Calculations on GaAs (F-43m) with C on 1.56% of the Ga sites (3.4×10²⁰ cm⁻³) (periodic array of neutral dopants, at the undoped r2SCAN lattice, no spin-orbit coupling) with r²SCAN (remark: not checked against measurements; its carriers are neither clearly free nor bound) yield a doped-to-undoped conduction band velocity ratio at the filling level for one electron per dopant, corrected for supercell band folding of 0.75, a fraction of spectral weight remaining in the unfolded conduction band at the one-electron-per-dopant filling level of 84 %, a carbon admixture in the conduction band at the level reached if each dopant gave one electron of 3.6 % and a projected weight of the undoped conduction band on the atom to be replaced, at the level one electron per dopant would reach of 0.9 %.

Calculations on SiCl4 adsorbed on amorphous Si3N4 with 4.3 NH2 and 4.3 NH per nm² (coverage 0.86 per nm², intact) with ωB97M-V//r2SCAN+rVV10 (remark: not checked against measurements; one small patch, and a learned potential made the glass; the surface is metastable, as it has a lower form; a bond of the surface opens) yield an E_slab+ads − E_slab − E_ads,free of -1.01 eV.

With rev-vdW-DF2, we obtain for Cu in place of one Ni atom in the top plane of the ferromagnetic Ni(100) surface (remark: this method missed its lab check on pure metals) a Cu-for-Ni substitutional energy E_subst (reference states: pure solid Cu, pure ferromagnetic solid Ni) of -0.19 eV and a segregation energy ΔE_seg referenced to a like site 5.2 Å beneath the surface (negative values favour this site) of -0.33 eV.

Calculations on a silicon dopant on an indium site (Si_In) in InAs (indium monoarsenide) (1×10²⁰ cm⁻³ of defects in the +1 charge state, neglecting phonon-carrier scattering) with HSE06 (partly with r2SCAN force constants) + T-matrix and Boltzmann transport (remark: the same calculation in r2SCAN missed its lab check on dopants that give free carriers; the defect's scattering is probably a little low) yield a κph at T = 200 K of 28.2 W/m-K, a κph at T = 400 K of 14.7 W/m-K and a κph at T = 600 K of 9.62 W/m-K.

Calculations on the aqueous conversion of [Sb(C6H6O7)(OH)] (distorted seesaw, singlet, ligand bound by 1 alcohol O and 2 carboxyl O, protonated at carboxyl O ×2) to [Sb(C6H6O7)(OH)(H2O)] (seesaw, singlet, ligand bound by 1 alcohol O and 1 carboxyl O, protonated at carboxyl O ×2) (balanced by liquid water; ligand, in any protonation state: citrate) with ωB97M-V/SMD//B3LYP-D4 with no outer waters (remark: not checked against measurements) yield a standard ΔG at 25 °C of 14.8 kJ mol⁻¹.

Calculations on molybdenum thermal ALD on the Mo(110) surface by alternating MoCl₅ and N₂H₄ pulses (doses: 10 Pa for 2 s then 100 Pa for 10 s, with 5 s purges) with a mean-field microkinetic model on r2SCAN+rVV10//rev-vdW-DF2 (worse than guessing on published processes) (remark: this model missed its lab check; saturation is unsure, as dense layers rebuild the surface; no growth of Mo, with solid MoN favoured; that may be false, as this functional puts deposition too far uphill) yield a net growth per cycle (GPC) of Mo at 300 °C of 0.00 atoms/nm² and a net growth per cycle (GPC) of Mo at 400 °C of 0.00 atoms/nm².

With PBEsol, we obtain for the band of the antisymmetric C-H stretch of CH3 bonded to Si (4 modes per cell) at the reacting site after the step O-H* + SiMe3(NMe2) → O-SiMe2(NMe2)* + CH4 on amorphous SiO2 with 4.1 OH per nm² (1.5 nm² cell) (remark: not checked against measurements; one small patch, and a learned potential made the glass; the product may have lower forms; rough, from few k-points) an absolute IR intensity A per cell (E ∥ surface, both directions summed) of 65 km/mol.

With B2GP-PLYP-D3(BJ)//ωB97X-D3(BJ), we obtain for the gas-phase dissociative ionization e⁻ + SbHCl2 → SbCl2⁺ + H + 2 e⁻ (remark: not checked against measurements) a thermochemical threshold at 0 K of 10.79 eV.

Calculations on the gas-phase ion-pair formation e⁻ + Rh(allyl)3 → Rh(allyl)2⁺ + allyl⁻ + e⁻ with r2SCAN-D4//ωB97X-D3(BJ) (remark: not checked against measurements) yield a thermochemical threshold at 0 K of 7.91 eV.

Calculations on Al,Ce-codoped polar orthorhombic (Pca2_1) Hf₀.₅Zr₀.₅O₂ with Al on 6.25% and Ce on 3.12% of the cation sites and compensating vacancies on 1.56% of the O sites (stress-free boundary conditions, one quasirandom Zr₁₅Hf₁₄Al₂CeO₆₃ simulation cell, whole-cell polarization switching that swaps polar and spacer layers) with r2SCAN+rVV10 (remark: not checked against measurements) yield a polarization reversal barrier of 45.3 meV per formula unit, a ΔE between final and initial polarization states, E_final − E_initial, with dopants kept on their original sites of 16.3 meV per formula unit and a ferroelectric polarization Ps along c, half of the total reversal 2P_s of 46.7 μC cm⁻².

Calculations on an O atom (bonded to 2 In and 2 Zn at 1.90 to 2.35 Å) in amorphous In-Ga-Zn oxide (In:Ga:Zn = 4:2:3) (defect-free, quenched sample 5) with r²SCAN (remark: such values missed their lab check; a learned potential made the glass) yield a ¹⁷O QCC (C_Q) of 1.11 MHz and a quadrupole asymmetry parameter η of 0.58.

Calculations on Cu3Au-type PtCu₃ with r²SCAN (remark: not checked against measurements) yield a Pt s contribution to the projected density of states at the Fermi level of 3 %, a Pt p contribution to the projected density of states at the Fermi level of 3 %, a Pt d contribution to the projected density of states at the Fermi level of 17 %, a Cu s contribution to the projected density of states at the Fermi level of 28 %, a Cu p contribution to the projected density of states at the Fermi level of 7 % and a Cu d contribution to the projected density of states at the Fermi level of 42 %.